First-principles data

Calculations on FrSiS3 in Cc, #9 with r2SCAN+rVV10 yield a ΔHf of -1.02 eV atom⁻¹.

Calculations on Y2RhGa6 in P-3m1 with r2SCAN yield a ΔHf of -0.64 eV atom⁻¹.

With r2SCAN, we obtain for CrAu14Ge in Amm2, #38 a ΔHf of 0.03 eV atom⁻¹.

Calculations on Ca3Mn2Ge3O12 in I41/a with r2SCAN+U yield a ΔHf of -2.50 eV atom⁻¹.

With r2SCAN, we obtain for Ba8Au2S in C2/m a ΔHf of -0.69 eV atom⁻¹.

Calculations on NbV2Ru3 in P4/mmm, #123 with r2SCAN yield a ΔHf of -0.33 eV atom⁻¹.

Calculations on BaCa3S4 in P4/mmm, #123 with r2SCAN+rVV10 yield a ΔHf of -2.38 eV atom⁻¹.

With r2SCAN, we obtain for YZrSbO6 in P-31c, #163 a ΔHf of -2.92 eV atom⁻¹.

With r2SCAN+rVV10, we obtain for K2TlAgCl6 in P2_1/c, #14 a ΔHf of -1.48 eV atom⁻¹.

Calculations on Mg4AuIn3 in P4/mmm, #123 with r2SCAN yield a ΔHf of -0.25 eV atom⁻¹.

Calculations on RaNp2N4 in Fd-3m with r2SCAN yield a ΔHf of -1.28 eV atom⁻¹.

Calculations on Pd2Cm2O7 in Fd-3m, #227 with r2SCAN yield a ΔHf of -1.96 eV atom⁻¹.

With r2SCAN+rVV10, we obtain for Rb4PrHo3Se8 in R-3m, #166 a ΔHf of -2.03 eV atom⁻¹.

With r2SCAN, we obtain for Ru2Si in Fd-3m, #227 a ΔHf of -0.36 eV atom⁻¹.

Calculations on RbTl2UBr8 in P2/m, #10 with r2SCAN+rVV10 yield a ΔHf of -1.33 eV atom⁻¹.

With r2SCAN, we obtain for CoCuGa2 in P4/mmm, #123 a ΔHf of -0.10 eV atom⁻¹.

Calculations on Na2YCl5 in Cmcm, #63 with r2SCAN+rVV10 yield a ΔHf of -2.37 eV atom⁻¹.

With r2SCAN+rVV10, we obtain for Rb4LaCe3Te8 in R-3m, #166 a ΔHf of -1.68 eV atom⁻¹.

With r2SCAN+rVV10, we obtain for PdPS4 in P-1 a ΔHf of -0.20 eV atom⁻¹.

Calculations on KV2S3 in Cmcm, #63 with r2SCAN yield a ΔHf of -1.30 eV atom⁻¹.

With r2SCAN+rVV10, we obtain for Ba4P2O in I4/mmm, #139 a ΔHf of -1.71 eV atom⁻¹.

Calculations on Ca2FeB10 in Pbam, #55 with r2SCAN yield a ΔHf of -0.40 eV atom⁻¹.

With r2SCAN+U, we obtain for YCrSnO6 in Cc, #9 a ΔHf of -2.35 eV atom⁻¹.

With r2SCAN, we obtain for HfBe in Cmcm, #63 a ΔHf of -0.10 eV atom⁻¹.

With r2SCAN+U, we obtain for CaZnMn(AsO4)2(OH)·H2O in P1, #1 a ΔHf of -1.79 eV atom⁻¹.

Calculations on (H3O)Nd(SO4)2 in P2_1/c, #14 with r2SCAN+rVV10 yield a ΔHf of -1.85 eV atom⁻¹.

With r2SCAN+rVV10, we obtain for C9H12O3S in P21 a ΔHf of -0.29 eV atom⁻¹.

With r2SCAN+U, we obtain for BaPuO2 in R-3m a ΔHf of -2.86 eV atom⁻¹.

With r2SCAN, we obtain for Zr2Pd4Al3 in C2/m, #12 a ΔHf of -0.76 eV atom⁻¹.

Calculations on SrZrNi2As2 in P6_3/mmc, #194 with r2SCAN yield a ΔHf of -0.95 eV atom⁻¹.

With r2SCAN+U, we obtain for CuHfF6 in C2/m, #12 a ΔHf of -3.23 eV atom⁻¹.

With r2SCAN, we obtain for Rb2ZrW3O12 in R-3m, #166 a ΔHf of -2.59 eV atom⁻¹.